Computed values

- α-quartz SiO2 (P3221), Ge on Si's site next to a vacancy of O, charge 0: r2SCAN meta-GGA Bader charge of Si (one atom 1.9 Å from the defect's centre) 2.77 e, Bader charge of O (mean over 2 atoms 2.1 Å from the defect's centre) -1.47 e, Bader charge of O (one atom 2.2 Å from the defect's centre) -1.48 e, Bader charge of O (mean over 2 atoms 2.8 Å from the defect's centre) -1.62 e, Bader charge of O (one atom 2.9 Å from the defect's centre) -1.63 e, Bader charge of Si (one atom 3.3 Å from the defect's centre) 3.25 e
- Si(100)-(2×1):H,OH with one of each on every dimer and all OH along the same edge of the row, surface Si atom (bonded to O and 2 Si, and to O of the adsorbate; 1.4 Å below the adsorbate-free surface's top heavy atom) beside reacted benzaldehyde (inserted into a surface Si-Si bond), coverage = 0.85/nm2: r2SCAN on r2SCAN+rVV10 geometries (remark: other products may be lower) Bader charge of Si (ground state) 1.70 e, Bader charge of Si (with the core hole, counting its charge) 0.88 e
- β-Si3N4, complex of a substitutional germanium impurity at the silicon site and a substitutional carbon impurity at the nitrogen site (Ge_{Si}–C_{N}), defect charge -1, N site with CN = 3, host d(N–Si) = 1.73–1.74 Å: r2SCAN meta-GGA Bader charge of Si (one atom 2.2 Å from the defect's centre) 3.05 e, Bader charge of Si (one atom 2.3 Å from the defect's centre) 3.06 e, Bader charge of N (mean over 2 atoms 2.3 Å from the defect's centre) -2.14 e, Bader charge of N (one atom 2.4 Å from the defect's centre) -2.13 e, Bader charge of N (mean over 3 atoms 3.0 Å from the defect's centre) -2.34 e, Bader charge of Si (one atom 3.2 Å from the defect's centre) 3.11 e
- bare NiSi(010), in the setting Pnma, whose b is the shortest axis, surface Si atom (bonded to 4 Ni and Si, and to C of the adsorbate; level with the adsorbate-free surface's top heavy atom) beside intact adsorbed Mo(CO)6, coverage 0.89 per nm²: r2SCAN on r2SCAN+rVV10 geometries (remark: the thin slab distorts; the surface is metastable, as it has a lower form; at best metastable, as a reacted form is lower; a bond of the surface opens) Bader charge of Si (ground state) 1.04 e, Bader charge of Si (with the core hole, counting its charge) 0.16 e
- 4H-SiC (P6_3mc, #186), complex of a carbon vacancy and a substitutional fluorine impurity at the carbon site (V_{C}–F_{C}), 4H polytype, charge +3, on the C site with 4 Si at 1.89 Å and the C site with 4 Si at 1.88 to 1.90 Å, atom: Si with 2 C at 1.93 to 1.94 Å and 1 Si at 2.36 Å, 1.4 Å from the defect: r2SCAN meta-GGA (remark: the vacancy's electrons may be shared out unevenly) Bader charge of Si (ground state) 1.09 e, change in the Bader charge of Si (from the perfect crystal) -1.64 e